DFT results

DFT-PBEsol run on Ca2MgCd3 (P6_3/mmc, #194) finished: net spin moment = 0.00 μB/atom
DFT-r2SCAN run on SnNbS2 (P6_3/mmc, #194) finished: net spin moment = 0.00 μB/atom
optB86b-vdW run on monoclinic tantalum(IV) telluride (C2/m, #12) finished: net spin moment = 0.00 μB/atom
DFT-r2SCAN run on Mg3ZrN2 (P-3m1) finished: net spin moment = 0.00 μB/atom
r²SCAN+rVV10 run on MgAl2Te3Se (R3m) finished: net spin moment = 0.00 μB/atom
DFT-PBE run on Th3Ga (Cmcm, #63) finished: net spin moment = 0.00 μB/atom
DFT-r2SCAN run on Lu3Si3B2H (P-62m, #189) finished: net spin moment = 0.00 μB/atom
DFT-r2SCAN run on Sc2TeS2 (Immm, #71) finished: net spin moment = 0.00 μB/atom
DFT-r2SCAN run on LiIr2O6 (R3, #146) finished: net spin moment = 0.00 μB/atom
r²SCAN+D4 run on AuBTe2 (Ibam, #72) finished: net spin moment = 0.00 μB/atom
r²SCAN+rVV10 run on LaZn2P2 (P-3m1, #164) finished: net spin moment = 0.00 μB/atom
r²SCAN+rVV10 run on thallium vanadium sulfide (Tl3VS4) (I-43m, #217) finished: net spin moment = 0.00 μB/atom